Calculated properties

When a (100) slab of Hf-Ti compound HfTi2 [C2/m] (4.8 Å film) is calculated with DFT-PBEsol, the density of states within about 0.2 eV of the Fermi level is 1.642 states/eV per atom.

We ran DFT-PBEsol on a (100) slab of Ag-Cu-In compound AgCuIn4 [I422] (10.1 Å film) and found that its density of states within about 0.2 eV of the Fermi level is 0.488 states/eV per atom.

When a (010) slab of Co-Fe compound CoFe [Imma] (5.9 Å film) is calculated with DFT-PBEsol, the density of states within about 0.2 eV of the Fermi level is 0.800 states/eV per atom, the spin polarisation near the Fermi level is -59.50 % and the largest spin moment on one atom is 2.733 μB.

When Mn2CoNi [P4/mmm] is calculated with DFT (LDA), the density of states within about 0.2 eV of the Fermi level is 1.117 states/eV per atom, the mean Fermi velocity is 2.325 10⁵ m/s, the spin polarisation near the Fermi level is 31.72 % and the largest spin moment on one atom is 3.026 μB.

We ran DFT-PBE on a (100) slab of Mo-Co-Ni-Cu compound MoCoNiCu [I-4m2] (3.6 Å film) and found that its density of states within about 0.2 eV of the Fermi level is 0.734 states/eV per atom.

We ran DFT-r2SCAN on a (010) slab of ordered NbAs0.5P0.5 [Imm2] (6.8 Å film) and found that its density of states within about 0.2 eV of the Fermi level is 0.504 states/eV per atom.

We ran DFT-PBE on a (110) slab of WGeSi [I4mm] (9.3 Å film) and found that its density of states within about 0.2 eV of the Fermi level is 0.619 states/eV per atom.

When the (11-20) surface of NiZnInSb [P3m1] (4.2 Å film) is calculated with DFT-PBE, the density of states within about 0.2 eV of the Fermi level is 0.876 states/eV per atom.

We ran PBE+D3(BJ) on a (110) slab of L21 LuCu2In (6.8 Å film) and found that its density of states within about 0.2 eV of the Fermi level is 0.579 states/eV per atom.

We ran DFT-PBEsol on the (001) surface of Pd [Fm-3m] (3.9 Å film) and found that its density of states within about 0.2 eV of the Fermi level is 2.068 states/eV per atom.

When the Mg-W compound MgW [Cmmm] is calculated with DFT-PBE, the density of states within about 0.2 eV of the Fermi level is 0.589 states/eV per atom.

When a (001) slab of MgCuAs (magnesium copper arsenide) [P4/nmm] (6.3 Å film) is calculated with DFT-PBE (remark: doubtful), the density of states within about 0.2 eV of the Fermi level is 0.064 states/eV per atom.

When the Cu-Al compound Cu3Al [P21/m] is calculated with PBE+D3, the density of states within about 0.2 eV of the Fermi level is 0.262 states/eV per atom.

When a (11-20) slab of W-Ag compound W2Ag [P-3m1] (6.9 Å film) is calculated with DFT (LDA), the density of states within about 0.2 eV of the Fermi level is 0.937 states/eV per atom.

We ran DFT-PBE on a (110) slab of Co-Ni-Cu compound CoNiCu [I4mm] (3.5 Å film) and found that its density of states within about 0.2 eV of the Fermi level is 1.050 states/eV per atom, its spin polarisation near the Fermi level is -63.27 % and its largest spin moment on one atom is 1.857 μB.

When a (101) slab of CoNiSi4 (cobalt nickel silicide) [P4/mmm] (12.4 Å film) is calculated with PW91, the density of states within about 0.2 eV of the Fermi level is 0.274 states/eV per atom.